Computed values

formula & symmetry & system & method & d_max from Cs to its first coordination shell [angstrom] & volumetric strain [%] \\
\hline
Cs2RbKCd4Sb4 & C2/m, No. 12 & at 4 GPa & r2SCAN & 3.920 & -14.08 \\